Calculated properties

When W substituting for Zn in wurtzite ZnSe in P63mc (1 in 18) is calculated with TASK, the M_tot per cell is 4 μB and the largest local magnetic moment (spin contribution) is 2.822 μB.
We ran GGA-PBEsol on a Hf atom occupying a Mo lattice site (HfMo) (site 3 of 5) in TaWMo14 in P4/mmm (substituted fraction x = 1/28) and found that its substitutional energy is -0.46 eV.
We ran MACE-MPA-0 (machine-learned potential) on Cu substituting for Os in OsSi in Pm-3m (1 in 16) and found that its substitutional energy is 1.84 eV.
We ran AM05 on Ga substituting for Ge in Ni5GeSi in P4/mmm (1 in 4) (remark: doubtful: it includes the strain energy of another functional's geometry) and found that its substitutional energy is 0.10 eV.
When MnAu8Cu2 in C2/m is calculated with r²SCAN, the density of states within about 0.4 eV of the Fermi energy is 0.282 states/eV per atom, the spin polarization near EF is -2.95 % and the largest local magnetic moment (spin contribution) is 4.376 μB.
We ran r2SCAN+SOC on the (11-20) surface of Hf2S3 in R-3 (12.1 Å film) and found that its theoretical Eg is 0.00 eV.
When a Ta atom occupying a Hf lattice site (TaHf) (site 2 of 2) in Hf2ZrTi3N6 in P3m1 (substituted fraction x = 1/8) is calculated with r²SCAN (remark: doubtful: the average over energy may be far from the value at the Fermi level itself, and can even change the other way), the density of states within about 0.4 eV of the Fermi energy is 0.317 states/eV per atom.
We ran HSE06 on Zr3AlN in Cmcm and found that its density of states within about 0.4 eV of the Fermi energy is 0.416 states/eV per atom.
When a neutral Cu-on-Ga antisite (CuGa) in ZrCuGa in Imm2 (24-atom supercell, referenced to the pure elements) is calculated with r²SCAN, the formation energy is 1.38 eV.
We ran r2SCAN+rVV10 on RuNiSi in P3m1 and found that its ΔHf is -0.44 eV/atom.
When CsBr in P63/mmc is calculated with r²SCAN, the cell volume per atom is 48.5 Å³/atom.
We ran r2SCAN+D4 on an As atom occupying a Se lattice site (AsSe) (site 1 of 3) in ordered Cd0.875Zn0.125S0.625Se0.375 in P3m1 (substituted fraction x = 1/9) and found that its substitutional energy is 2.15 eV.